Computed values

| formula | space group | system | method | electron affinity χ [eV] |
|---|---|---|---|---|
| (010) ScNbSi$_2$ surface | No. 31 | 13.9 Å slab | vdW-DF | 1.79 |